DFT results

[r2SCAN] YPdPb in F-43m: shear modulus G = 24 GPa, Young's modulus = 66 GPa
[r2SCAN] Zr4C3 in C2/m: shear modulus G = 128 GPa, Young's modulus = 309 GPa
[r2SCAN] Zr4V4Ni3Ru in Pm: shear modulus G = 47 GPa, Young's modulus = 129 GPa
[r2SCAN+U+rVV10] Cu7RuV8O32 in P1: shear modulus G = 47 GPa, Young's modulus = 121 GPa